MgZnPbSnTe₄ [P2/m] by PET-OMAD-S (machine-learned potential) (remark: doubtful: the cell and its end members may not have kept one structure) => energy of mixing from Mg2PbSnTe4 and Zn2PbSnTe4 in the P2/m structure 4.923 meV/atom